{"formula": "HgGa4As4S", "sg": "No. 160", "xc": "PBEsol", "remark": "doubtful: the gap is so narrow that the bands may be inverted", "hole mass (harmonic mean over directions) [m_e]": 0.052}
{"formula": "Bi2TlS4Cl", "sg": "C2/m", "case": "at 1.5 GPa", "xc": "r²SCAN", "hole mass (harmonic mean over directions) [m_e]": 0.687}
{"formula": "C12H9NOS2", "sg": "P21/c", "case": "at 2 GPa", "xc": "LDA", "hole mass (harmonic mean over directions) [m_e]": 1.555}
{"formula": "AgNCO", "sg": "No. 8", "xc": "LDA", "hole mass (harmonic mean over directions) [m_e]": 1.588}
{"formula": "C3Se2", "sg": "No. 64", "xc": "rev-vdW-DF2", "hole mass (harmonic mean over directions) [m_e]": 0.535}
{"formula": "In2Ga5P7", "sg": "No. 160", "case": "+1.5% uniaxial strain along [0001]", "xc": "r²SCAN", "hole mass (harmonic mean over directions) [m_e]": 0.313, "energy relative to the unstrained cell [meV/atom]": 2.287, "uniaxial stress, positive in tension [GPa]": 2.297}
{"formula": "ScTaO4", "sg": "P21", "case": "+4.5% shear strain between [100] and [010]", "xc": "LDA", "remark": "doubtful", "hole mass (harmonic mean over directions) [m_e]": 3.351}
{"formula": "InSbF6", "sg": "No. 12", "xc": "r²SCAN", "remark": "doubtful", "hole mass (harmonic mean over directions) [m_e]": 1.291}
{"formula": "SrTaNO2", "sg": "Pmc21", "case": "+2% uniaxial strain along [010], other dimensions held", "xc": "WC", "hole mass (harmonic mean over directions) [m_e]": 0.714}
{"formula": "C16H22O8", "sg": "No. 2", "case": "at 1 GPa", "xc": "GAM", "remark": "doubtful", "hole mass (harmonic mean over directions) [m_e]": 2.487}
{"formula": "C7H5Br2NO2", "sg": "No. 2", "case": "-1.5% uniaxial strain along [001]", "xc": "rVV10", "hole mass (harmonic mean over directions) [m_e]": 2.891, "energy relative to the unstrained cell [meV/atom]": 0.040, "uniaxial stress, positive in tension [GPa]": -0.066}
{"formula": "Y2OS2", "sg": "No. 129", "case": "on the lattice of Bi2OS2", "xc": "HSE06+D3(BJ)", "remark": "doubtful", "hole mass (harmonic mean over directions) [m_e]": 1.026}